Calculations on NbRu6Al5 in Cmmm with DFT-r2SCAN yield a mean Bader basin volume (Nb) of 11.8 Å³, a mean Bader basin volume (Ru) of 21.0 Å³ and a mean Bader basin volume (Al) of 5.3 Å³.
Calculations on Ta6Mn5Fe in Immm, No. 71 with DFT-r2SCAN yield a states at the Fermi level of 0.45 per eV per atom.
With DFT-r2SCAN, we obtain for BaLaZn2Si2 in P-3m1, No. 164 a volume of 24.6 Å³/atom.
Calculations on Ti3Ni2Pd2P4 in Pm with DFT-r2SCAN yield an energy of formation of -0.97 eV/atom.
Calculations on LaY5As6 in C2/m, No. 12 with r²SCAN+rVV10 yield a shear modulus of 54.9 GPa, a Young's modulus of 134 GPa, a Poisson ratio of 0.22, a density of 5.65 g/cm³, a hydrostatic bulk modulus of 81.1 GPa and a universal anisotropy index of 0.57.
Calculations on BaMgAgAl in R3m, No. 160 with DFT-r2SCAN yield an electrons per atom (filled shells, Ba 5p) of 6.0, a band centre from the Fermi level (filled shells, Ba 5p) of -14.38 eV, an electrons per atom (filled shells, Ag 4d) of 9.8, a band centre from the Fermi level (filled shells, Ag 4d) of -5.36 eV, an electrons per atom (filled shells, Al 3p) of 3.4 and a band centre from the Fermi level (filled shells, Al 3p) of -1.82 eV.
Calculations on La3GaBr3 in Pm-3m, No. 221 with r²SCAN+rVV10 yield a mean Bader basin volume (La) of 25.5 Å³, a mean Bader basin volume (Ga) of 36.8 Å³ and a mean Bader basin volume (Br) of 37.2 Å³.
With DFT-r2SCAN, we obtain for copper(II) tantalate in Immm, No. 71 an elastic constant (C11) of 500 GPa, an elastic constant (C12) of 67.1 GPa, an elastic constant (C13) of 69.5 GPa, an elastic constant (C22) of 413 GPa, an elastic constant (C23) of 106 GPa and an elastic constant (C33) of 437 GPa.
Calculations on Y6Zn2Sb in Immm, No. 71 with DFT-r2SCAN yield a width of hyperbolic range of 0.00 eV and a mean interband ε2 from 800 to 2500 nm of 37.
With DFT-r2SCAN, we obtain for LaCuMg2S4 in Cmcm, No. 63 an elastic constant (C44) of 25.4 GPa, an elastic constant (C55) of 41.0 GPa and an elastic constant (C66) of 38.0 GPa.
Calculations on Li2(NH3BH3)(BH4)2 in Pnma, No. 62 with r²SCAN shifted to the HSE06 gap yield a refractive index at long wavelengths of 1.57, an electronic permittivity of 2.46, a refractive index at 589 nm of 1.59, a birefringence at long wavelengths of 0.010, a birefringence at 589 nm of 0.011 and a Abbe number of 51.
Calculations on SrZnPH in P4/nmm with DFT-r2SCAN yield a nearest neighbours (Sr–H) of 2.45 Å and a nearest neighbours (Zn–P) of 2.48 Å.
With DFT-r2SCAN, we obtain for LaPd4Ge in Cmmm, No. 65 a shear modulus of 37.1 GPa, a Young's modulus of 102 GPa, a Poisson ratio of 0.38, a density of 9.72 g/cm³, a hydrostatic bulk modulus of 136 GPa and a universal anisotropy index of 0.98.
Calculations on BaMg30MnO32 in P4/mmm, No. 123 with DFT-HSE06 yield a calculated band gap of 3.99 eV.
Calculations on C7H8CuIN2O2 in P-1, No. 2 with r²SCAN+rVV10 yield an elastic constant (C11) of 22.7 GPa, an elastic constant (C12) of 11.2 GPa, an elastic constant (C13) of 16.0 GPa, an elastic constant (C22) of 36.8 GPa, an elastic constant (C23) of 16.3 GPa and an elastic constant (C33) of 28.9 GPa.
Calculations on KAgCuCl5 in C2/c with r²SCAN+U+rVV10 yield an energy above hull of 66 meV/atom and a density of 3.21 g/cm³.
With DFT-r2SCAN, we obtain for ScPtZnAl in F-43m, No. 216 a unscreened plasma energy of free electrons of 4.30 eV, a lowest plasmon of 14.88 eV, a plasmonic quality −ε1/ε2 at 633 nm of 0.44, a sunlight absorbed by an opaque piece of 44 %, a daylight through a 10 nm film of 33 % and a mean interband ε2 from 800 to 2500 nm of 23.
With DFT-r2SCAN, we obtain for Ba2Pd12Si7 in P-6, No. 174 a nearest neighbours (Pd–Si) of 2.35 Å and a nearest neighbours (Ba–Si) of 3.24 Å.
With DFT-r2SCAN, we obtain for Ca5PdAu2 in Pbam an interband ε2 (0.5 eV) of 63, an interband ε2 (0.75 eV) of 39, an interband ε2 (1 eV) of 34, an interband ε2 (1.25 eV) of 29, an interband ε2 (1.5 eV) of 20 and an interband ε2 (2 eV) of 9.4.
With DFT-r2SCAN, we obtain for Co5Si in Cmmm, No. 65 a plasma frequency of 5.70 eV, a rms Fermi velocity of 4.40 ×10⁵ m/s, a resistivity times mean free path of 7.89 ×10⁻¹⁶ Ω m², a lowest plasma frequency of 4.80 eV, a highest plasma frequency of 6.30 eV and a resistivity times mean free path along best axis of 6.22 ×10⁻¹⁶ Ω m².
With DFT-HSE06, we obtain for CuOs2F12 in P-1, No. 2 a calculated band gap of 3.41 eV.
Calculations on Mo2Ga5 in P4/mbm, No. 127 with DFT-r2SCAN yield a plasma frequency of 3.26 eV, a rms Fermi velocity of 3.58 ×10⁵ m/s, a resistivity times mean free path of 18.3 ×10⁻¹⁶ Ω m², a lowest plasma frequency of 3.02 eV, a highest plasma frequency of 3.68 eV and a resistivity times mean free path along best axis of 16.4 ×10⁻¹⁶ Ω m².
Calculations on DyCu3S3 in R-3, No. 148 with DFT-r2SCAN yield a volume of 17.4 Å³/atom.
Calculations on the 99Ru Mössbauer spectrum of NiRu2Pt8 in C2/m, No. 12 with DFT-r2SCAN yield an isomer shift against Ru metal (Ru) of -0.30 mm/s, a quadrupole coupling (Ru) of -0.03 mm/s, a field gradient Vzz (Ru) of -0.32 ×10²¹ V/m² and a field gradient's asymmetry (Ru) of 0.63.